Simulation summary

We ran r2SCAN+rVV10 on ordered SrSe0.5S0.5 (space group P4/nmm) and found that its shear modulus is 33.2 GPa, its E is 81.7 GPa, its transverse contraction ratio is 0.23, its density ρ is 4.12 g cm⁻³, its bulk modulus under hydrostatic loading is 50.1 GPa and its Ranganathan–Ostoja-Starzewski anisotropy index is 0.63.

When Nb4GaAlC2 (space group P-6m2) is calculated with r²SCAN, the mean interband ε″ (800–2500 nm) is 22.

When Mn2CrV (space group P4/mmm) is calculated with r²SCAN, the σ_abs/V for a small spherical nanoparticle in water at λ = 400–700 nm is 12 μm²/μm³ and the σ_abs/V for a small spherical nanoparticle in water at λ = 700–1350 nm is 6.7 μm²/μm³.

When CuZnS2O8 (space group P21/c) is calculated with r²SCAN, the elastic stiffness constant C44 is 44.6 GPa, the elastic stiffness constant C55 is 37.5 GPa, the elastic stiffness constant C66 is 46.0 GPa, the elastic stiffness constant C15 is -17.0 GPa, the elastic stiffness constant C25 is -4.9 GPa and the elastic stiffness constant C35 is -17.9 GPa.

When Mg2YLa (space group P4/mmm) is calculated with r²SCAN, the electric field gradient V_zz at La is -5.55 ×10²¹ V/m², the quadrupole asymmetry parameter for lanthanum is 0.00, the La quadrupolar coupling magnitude is 27.6 MHz, the maximum lanthanum nuclear quadrupole resonance (NQR) frequency is 5.92 MHz, the electric field gradient V_zz at Y is 1.50 ×10²¹ V/m² and the quadrupole asymmetry parameter for yttrium is 0.00.

When SnCaCl6 (space group C2/m) is calculated with HSE06, the calculated lowest direct bandgap is 3.95 eV, the calculated SOC-corrected band gap is 3.81 eV and the calculated minimum direct band gap with spin-orbit coupling is 3.92 eV.

When Al8Mn4U (space group I4/mmm) is calculated with r²SCAN, the unscreened Drude ħω_p is 3.56 eV, the minimum principal-axis bare plasma energy ħω_p,min is 3.19 eV, the lowest plasmon energy is 16.79 eV, the −Re(ε)/Im(ε) at a wavelength of 633 nm is 0.03, the solar absorptance α_s (opaque) is 42 % and the visible light transmittance of a 10 nm film is 25 %.

We ran r²SCAN on GaCu2Sc3 (space group P-3m1) and found that its Ga 4p orbital occupancy per atom is 2.9 and its gallium 4p band centre (filled states only, Fermi level at zero) is -2.26 eV.

When SbAs2 (space group C2/m) is calculated with r2SCAN+rVV10, the shear modulus is 23.4 GPa, the E is 58.8 GPa, the transverse contraction ratio is 0.26, the density ρ is 6.03 g cm⁻³, the bulk modulus under hydrostatic loading is 32.0 GPa and the Ranganathan–Ostoja-Starzewski anisotropy index is 4.4.

When MnSr2BaO5 (space group I4/mcm) is calculated with r2SCAN+U, the nearest-neighbour Mn–O distance is 1.77 Å, the nearest-neighbour Sr–O distance is 2.50 Å and the nearest-neighbour Ba–O distance is 2.88 Å.

When PbTlRbF4 (space group I4mm) is calculated with r²SCAN, the atomic volume is 20.6 Å³ per atom.

We ran r2SCAN+rVV10 on AgKRbCl3 (space group P21/m) and found that its electric field gradient V_zz at Rb is 2.94 ×10²¹ V/m², its quadrupole asymmetry parameter for rubidium is 0.37, its Rb quadrupolar coupling magnitude is 9.49 MHz, its maximum rubidium nuclear quadrupole resonance (NQR) frequency is 4.85 MHz, its electric field gradient V_zz at K is 0.43 ×10²¹ V/m² and its quadrupole asymmetry parameter for potassium is 0.98.

We ran r²SCAN on Ru2CaO6 (space group P-31m) and found that its electric field gradient V_zz at Ca is -0.199 ×10²¹ V/m², its quadrupole asymmetry parameter for calcium is 0.00, its Ca quadrupolar coupling magnitude is 0.197 MHz, its maximum calcium nuclear quadrupole resonance (NQR) frequency is 0.042 MHz, its electric field gradient V_zz at Ru is 4.28 ×10²¹ V/m² and its quadrupole asymmetry parameter for ruthenium is 0.00.

We ran r²SCAN on Ni3Co7 (space group Amm2) and found that its E_form is 0.00 eV per atom.

We ran r²SCAN on In2Ag6Sr (space group P4/mmm) and found that its Sr 4d PDOS at E_F (states/eV/Sr atom) is 0.49, its Ag 4d PDOS at E_F (states/eV/Ag atom) is 0.045, its In 5s PDOS at E_F (states/eV/In atom) is 0.054 and its In 5p PDOS at E_F (states/eV/In atom) is 0.70.

When Ba2GaSn3 (space group Cm) is calculated with r²SCAN, the Ba 5d PDOS at E_F (states/eV/Ba atom) is 0.48, the Ga 4s PDOS at E_F (states/eV/Ga atom) is 0.065, the Ga 4p PDOS at E_F (states/eV/Ga atom) is 0.40, the Sn 5s PDOS at E_F (states/eV/Sn atom) is 0.023 and the Sn 5p PDOS at E_F (states/eV/Sn atom) is 0.32.

When V4O3F9 (space group P1) is calculated with HSE06, the size of the largest magnetic moment inside any vanadium atomic sphere is 1.43 Bohr magnetons and the size of the largest magnetic moment inside any oxygen atomic sphere is 0.18 Bohr magnetons.

We ran r2SCAN+U on MgMo2O10P2 (space group P1) and found that its ΔE_hull is 106 meV per atom and its density ρ is 3.94 g cm⁻³.

When AlV2B6 (space group P6/mmm) is calculated with r²SCAN (remark: metallic, and in good metals electrons carry most of the heat), the ratio of bulk to shear moduli (K/G) is 1.16, the longitudinal wave speed c_L is 10.7 km/s, the transverse sound velocity is 6.75 km/s, the Debye sound velocity v_D is 7.43 km/s, the Debye temperature θ_D is 1105 K and the lower limit of lattice thermal conductivity is 3.4 W/(m K).

We ran r²SCAN on Sc8C3S4F (space group R-3m) and found that its electronic density of states at the Fermi level N(E_F) is 0.30 per eV per atom.

When NbO5As (space group Pnma) is calculated with r²SCAN, the nearest-neighbour As–O distance is 1.66 Å and the nearest-neighbour Nb–O distance is 1.90 Å.

When CoScY2Ca (space group P4/mmm) is calculated with r²SCAN, the avg. Bader vol. (Ca) is 19.8 Å³, the avg. Bader vol. (Y) is 27.5 Å³, the avg. Bader vol. (Sc) is 22.8 Å³ and the avg. Bader vol. (Co) is 45.2 Å³.

When GaNbTi (space group P63/mmc) is calculated with r²SCAN, the Ga 4p orbital occupancy per atom is 2.5 and the gallium 4p band centre (filled states only, Fermi level at zero) is -2.56 eV.

When Ga2NiCo (space group P4/mmm) is calculated with r²SCAN, the electronic density of states at the Fermi level N(E_F) is 0.27 per eV per atom.

When C8H8BrN3O2S (space group P-1) is calculated with r2SCAN+rVV10, the electron DOS effective mass is 5.6 m_0, the electron effective density of states (Nc) at 300 K is 3.3e+20 cm^-3, the energy distance from the lowest conduction band to the next is 0.06 eV, the hole effective mass m_p* is 5.5 m_0, the DOS effective mass m*_DOS (holes) is 7.3 m_0 and the effective valence band density of states (300 K) is 4.9e+20 cm^-3.

When Ru2ZnBa3O9 (space group P-3m1) is calculated with r2SCAN shifted to the HSE06 gap, the calculated absorption onset relative to the band gap is 0.25 eV, the direct-transition absorption onset at α = 10 × 10⁴ cm⁻¹ is 2.91 eV, the direct absorption coefficient at 589 nm is 0.00 per μm and the ideal solar conversion efficiency of a 0.5 micron thick PV cell without phonon-assisted absorption is 7.3 %.

We ran r²SCAN on In5IrSc6 (space group Immm) and found that its N(E_F) with SOC is 0.63 per eV per atom.

We ran r²SCAN on Co3ScGe2 (space group C2/m) and found that its electronic density of states at the Fermi level N(E_F) is 0.42 per eV per atom.

When Na4Li5B3O9 (space group C2/c) is calculated with r²SCAN, the ratio of bulk to shear moduli (K/G) is 2.34, the longitudinal wave speed c_L is 6.74 km/s, the transverse sound velocity is 3.51 km/s, the Debye sound velocity v_D is 3.93 km/s, the Debye temperature θ_D is 544 K and the lower limit of lattice thermal conductivity is 1.7 W/(m K).

When cubic MnZrF6 (space group Fm-3m) is calculated with r2SCAN+U, the quadrupole asymmetry parameter for fluorine is 0.00.

When Au2Nb5 (space group I4/mmm) is calculated with r²SCAN, the average net Bader charge per Nb atom is 0.31 e and the average net Bader charge per Au atom is -0.79 e.

When C14H12CuN4O4 (space group P21/c) is calculated with HSE06, the calculated lowest direct bandgap is 4.04 eV.